Computed values

formula	system	method	remark	result
Cl at the Σ5 (310)[001] symmetric tilt grain boundary in bcc Mo	one solute atom per 0.78 nm²	RPBE	the same calculation in r2SCAN missed its lab check	minimum segregation energy over all sites, relative to a substitutional site in bulk Mo (negative if bound) -1.55 eV
gaseous Mo(iPr-amd)3	iPr-amd: N,N'-diisopropylacetamidinato	ωB97M(2)//PBE0-D3(BJ)	-	energy of the broken-symmetry doublet relative to the quartet 85.9 kJ/mol
the reaction Ir(CH2CHCH)* → Ir* + CH2CHCH* on Si-terminated IrSi(011) (axes b < a < c)	-	RPBE//rev-vdW-DF2	this method puts whole depositions too far uphill	reaction energy at infinite separation of the adsorbed species 0.28 eV
H_i in low-density a-InGaZnO4 (ρ = 4.75 g/cm³)	charge -1, as a hydroxyl whose O is bonded to Ga at 1.90 Å, Zn at 2.07 Å, In at 2.52 Å, with the next O 2.28 Å from H	r²SCAN	a learned potential made the glass; this method's wavenumbers just missed their lab check	ω(O-H), harmonic stretch 3628 1/cm; d_O-H 0.972 Å; H Bader charge 0.61 e
the gas-phase dissociative ionization e⁻ + AlClBr2 → AlBr2 + Cl⁺ + 2 e⁻	-	r2SCAN-D4//ωB97X-D3(BJ)	not checked against measurements	thermodynamic energy threshold E_thr at 0 K 17.82 eV
the reaction HI* + Cl* → HCl* + I* on Ru(0001)	-	harmonic transition-state theory on RPBE//rev-vdW-DF2	a lower minimum lies just before the saddle	log10 of the forward rate constant in site⁻¹ s⁻¹ at 200 °C and unit coverages 11.2; log10 of the forward rate constant in site⁻¹ s⁻¹ at 300 °C and unit coverages 11.4; log10 of the forward rate constant in site⁻¹ s⁻¹ at 400 °C and unit coverages 11.6
monoclinic P21/c ZrO2 with 12.5% cation-site Gd doping and 3.12% of O sites vacant for charge compensation	stress-free, one quasi-random Zr28Gd4O62 cell	DFT-LDA	not checked against measurements	tr(ε_∞)/3 5.14
zinc-blende SiGe	Si-site Cu (CuSi), an ordered alloy, charge -2, spin 1/2, about Cs symmetry, nucleus: Cu with 4 Ge at 2.32 to 2.36 Å, part of the defect, 2.36 Å from the atom with the most spin	HSE	transition-metal guests' couplings missed their lab check; much of the isotropic part may be the PAW potential's error; the orbital term is left out, and may be large	principal value of A(⁶³Cu) closest to zero 68.0 MHz; principal value of A(⁶³Cu) with the second-largest magnitude -69.7 MHz; principal copper-63 hyperfine component of greatest magnitude -144 MHz; core-shell contribution to the ⁶³Cu isotropic HFCC -28.1 MHz